Simulation summary

ωB97M-V/C-PCM//B3LYP-D4 run on aqueous cleavage of the Si-O bond of Si(OH)2-O in the ring Si(OH)2O(Si(OH)2O)3 (a cluster model of SiO2) by HF with H3O⁺, 3 extra explicit H2O, [preassociated etchant] = 1 M, associative alternative to the lowest-energy path found (remark: this method missed its lab check) finished: Gibbs energy barrier at 25 °C (largest rise from the reactants or any minimum reached first) = 57.3 kJ/mol
transition-state theory on HSE06-D3(BJ)//r²SCAN+rVV10 run on hydroxylated α-Al2O3 substrate, (0001) face, bridging OH site density 15.3 nm⁻², reaction O-AlMe2* + H2O2 → O-AlMe(OMe)* + H2O (oxidant's insertion; following O-H* + AlMe3 → O-AlMe2* + CH4; the grafted Al is bonded to one O and one OH of the surface), lateral cell area of 1.37 nm² (remark: not checked against measurements) finished: log10 of the rate constant of crossing the barrier in s⁻¹ (from the adsorbed state, 300 °C) = 7.9, log10 of the rate constant of crossing the barrier in s⁻¹ (from the adsorbed state, 400 °C) = 8.8
PBEsol (partly with r²SCAN force constants) + T-matrix and Boltzmann transport run on ZnInGaO4 (R3m), Sc on Zn's site, ordered model, charge +1, no free-carrier scattering, 1e20 defects/cm³ (remark: the same calculation in r2SCAN missed its lab check on dopants that give free carriers; the defect's scattering is probably a little low; the real, disordered material conducts heat much less well) finished: mean phonon-defect scattering rate (0.5 THz) = 0.0033 ns⁻¹, mean phonon-defect scattering rate (1 THz) = 0.042 ns⁻¹, mean phonon-defect scattering rate (1.5 THz) = 0.23 ns⁻¹, mean phonon-defect scattering rate (2 THz) = 1.0 ns⁻¹, mean phonon-defect scattering rate (3 THz) = 14 ns⁻¹, mean phonon-defect scattering rate (4 THz) = 18 ns⁻¹
rev-vdW-DF2 run on reaction Ru(EtCp)2* + O* → Ru(cyclo[C(CH2CH2)CHCHCHCH])(EtCp)* + OH* on Ru(10-11) finished: C-H distance in the transition state (breaking bond) = 1.45 Å, H-O distance in the transition state (forming bond) = 1.22 Å, magnitude of the transition state's imaginary frequency (rigid slab) = 1432 cm-1, net Bader charge on the adsorbate in the transition state = -0.96 e, zero-point correction to the forward barrier = -0.17 eV
transition-state theory on HSE06-D3(BJ)//r²SCAN+rVV10 run on α-cristobalite SiO2(101) surface with 4.9 Si-H groups per nm², (dimethylamino)trimethylsilane adsorbed, supercell area 1.63 nm², p_gas = 10 Pa (remark: not checked against measurements) finished: log10 of the equilibrium fractional coverage by the intact molecule, ignoring reactions (250 °C) = -8.7
one-shot HSE06 on r²SCAN+rVV10 orbitals and geometries run on isolated slab with 5 metal-atom layers built from bulk P42/nmc ZrO2 in the (101) orientation, planes indexed using lattice constants 3.6, 3.6, 5.2 Å, after adsorption of 1 HCl on each face of the 45 Å² cell (remark: not checked against measurements; sensitive to the arrangement of H) finished: change in ionisation energy from the bare film (from the bulk band edge, mean of both faces) = 0.56 eV
r²SCAN+rVV10 run on OH/H-terminated Si(100)-(2×1) (one of each per dimer, all OH on the same side of the dimer row), reaction O-H* + SiH3(NiPr2) → O-SiH3* + HNiPr2 (first ligand exchange), lateral cell size 1.18 nm² (remark: not checked against measurements) finished: adsorption energy before reaction (negative if bound) = -0.74 eV, reaction energy (from the separated reactants to the separated products) = -0.75 eV, reaction energy (from the separated reactants to the adsorbed products, before desorption) = -1.13 eV, desorption energy of the gaseous product = 0.39 eV
ωB97M-V//ωB97X-D3(BJ) run on [W(NH3)]⁺ → [NH3]⁺ + W (gas phase) (remark: not checked against measurements; a ground state's spin is unsure) finished: dissociation energy at 0 K = 5.21 eV
r2SCAN run on excess K atom in non-crystalline Si2N2O, E_F at midgap (remark: not checked against measurements; a learned potential made the glass; the guest binds to a flaw of the glass in some cells) finished: most stable charge state = 1 e
ωB97X-D3(BJ) run on protonolysis reaction CoCl2(g) + N2H4(g) → Co(NH2NH)Cl(g) + HCl(g) finished: reaction entropy at 298 K and 1 bar = 10.4 J/(mol K), zero-point contribution to the reaction enthalpy = -16.0 kJ/mol
r²SCAN+rVV10 + transition-state theory with a kT/h prefactor run on dangling bond on an As atom back-bonded to one As, one Ga and one In, near the interface between Al2O3 and In0.5Ga0.5As(001) terminated by As, 1.3 Å into the In0.5Ga0.5As from interface 1, the upper As-terminated (001) face of In0.5Ga0.5As against Al2O3, total charge 0, reaction: As-H + H′2 → As-H′ + HH′ (remark: one path at one site in one model; not checked against measurements) finished: log10 of the zero-point-corrected forward rate per second (at 125 °C) = -12.9, log10 of the zero-point-corrected forward rate per second (at 400 °C) = -2.1, log10 of the zero-point-corrected reverse rate per second (at 125 °C) = -7.5, log10 of the zero-point-corrected reverse rate per second (at 400 °C) = 1.0
r²SCAN + Landauer transport run on Co at the symmetric Σ9 (114)[1-10] tilt GB in Cu (fcc), solute in place of Cu, solute density per area 3.69 nm⁻² (remark: this method missed its lab check on pure metals' clean boundaries; a lower structure may exist; the solute hardly binds there; the solute's site lies off the boundary plane; the functionals differ widely on the added resistance; what a magnetic solute adds depends strongly on the functional; may not be converged) finished: specific resistance of one spin channel alone (spin up) = 0.248 fΩ m², specific resistance of one spin channel alone (spin down) = 0.521 fΩ m²